Formula, System, Functional, Remark, Result
reduced-density amorphous InGaZnO4 (ρ = 5.53 g cm⁻³), "O atom (of a hydroxyl; neighbours Ga at 1.87 Å (which has 4 O), In at 2.22 Å (6 O); H at 0.980 Å; 0.98 Å from the defect) at interstitial H (charge +1; as a hydroxyl; nearest metals Ga at 2.4 Å, In at 2.7 Å, Ga at 2.8 Å, Zn at 2.9 Å and Ga at 2.9 Å)", r2SCAN, "not checked against measurements; a learned potential made the glass; without the cell's charged background, about 0.2 eV higher per unit of positive charge; with the core hole its sign may differ", "initial-state ΔBE(O 1s) vs. the O mean in the defect-free film 0.84 eV; ΔEB(O 1s, initial state) with respect to the same site in the defect-free cell 1.28 eV"
α-cristobalite SiO2(101) with 4.9 single silanols per nm², "N atom (in C3H10NOSi; bonded to 2 C and Si; accepting an H bond from O) of the adsorbed product of the step O-SiMe2(NMe2)* + H2O → O-SiMe(NMe2)(OH)* + CH4 (earlier: SiMe2(NMe2)2 binds at O-H and loses NMe2 as HNMe2), coverage 0.61 per nm²", r2SCAN+rVV10, the product may have lower forms, "d_min(N–C) 1.46 Å; distance from N to its farthest bonded C neighbor 1.47 Å; d(N–Si) 1.73 Å; length of the hydrogen bond accepted from oxygen, measured between H and the acceptor 2.01 Å; perpendicular height above the outermost heavy atom of the adsorbate-free substrate 1.7 Å"